Simulation summary

compound; symmetry; functional; remark; result
Al2SiTe; I-42d; rSCAN; -; harmonic mean of the directional hole effective masses 0.268 m_0
NbGaO4; I-4m2, No. 119; r²SCAN; -; harmonic mean of the directional hole effective masses 1.275 m_0
Ba3Be3AsP2H3; R3; LDA; -; "harmonic mean of the directional hole effective masses 1.265 m_0; mixing energy relative to BaBePH and BaBeAsH in the P3m1 structure -0.061 meV atom⁻¹"
SnCu2MgTe4; I-42m, No. 121; AK13; -; harmonic mean of the directional hole effective masses 0.293 m_0
InCdAsS; R3m, No. 160; mBJ; -; harmonic mean of the directional hole effective masses 0.221 m_0
ZrBi2CaO6; R-3, No. 148; optB88-vdW; doubtful; harmonic mean of the directional hole effective masses 1.483 m_0
TaPtIn; F-43m; GGA-PBEsol; -; "harmonic mean of the directional hole effective masses 0.243 m_0; GH 71.23 GPa; modulus of elasticity (Hill average) 188.3 GPa; elastic stiffness coefficient c11 255.2 GPa; elastic stiffness coefficient c12 137.2 GPa"
AlZn2AgO4; I-42m, No. 121; LMBJ; doubtful; harmonic mean of the directional hole effective masses 3.081 m_0
HgPb4S2Se3; R3m, No. 160; r²SCAN; doubtful; harmonic mean of the directional hole effective masses 0.281 m_0
IrLiCs2Br6; P-3m1, No. 164; GGA-PBEsol; doubtful; harmonic mean of the directional hole effective masses 2.103 m_0
SnLiCsBr4Cl2; C2, No. 5; GGA-PBEsol; doubtful; harmonic mean of the directional hole effective masses 3.361 m_0
Al2P2SeS5; Cm; r2SCAN+D3(BJ); doubtful; harmonic mean of the directional hole effective masses 0.527 m_0
Y2InSc3N6; P3m1, No. 156; r2SCAN+SOC; -; harmonic mean of the directional hole effective masses 0.612 m_0
NaLaSrSSe2; Cmcm, No. 63; r2SCAN+D3(BJ)-ATM; -; harmonic mean of the directional hole effective masses 0.924 m_0
Ca3AsFBr2; P4/mmm, No. 123; TM; -; harmonic mean of the directional hole effective masses 0.369 m_0
SnGaAuS4; I-4, No. 82; r²SCAN; -; harmonic mean of the directional hole effective masses 0.431 m_0
Zr2TiS3Se3; P3m1, No. 156; r2SCAN+D3(BJ); -; harmonic mean of the directional hole effective masses 0.231 m_0
Mg5HgO6; Amm2; r²SCAN; -; harmonic mean of the directional hole effective masses 1.728 m_0
SnAsSe; Pnna, No. 52; r2SCAN+D3(BJ); -; "harmonic mean of the directional hole effective masses 0.550 m_0; highest phonon frequency at q = 0 for the cell used in the calculation 263.0 cm⁻¹"
TiAu2BaTe4; I222, No. 23; mTASK; -; harmonic mean of the directional hole effective masses 0.514 m_0
Li2ScTlS2Se2; P1; TASK; doubtful; harmonic mean of the directional hole effective masses 2.596 m_0
ScGaLi2O4; P2/m, No. 10; vdW-DF3-opt1; doubtful; harmonic mean of the directional hole effective masses 1.435 m_0
Na3WO3F3; R3; GGA-PBEsol; doubtful; harmonic mean of the directional hole effective masses 9.263 m_0
SrBi2HfO6; R3; TASK; doubtful; harmonic mean of the directional hole effective masses 4.594 m_0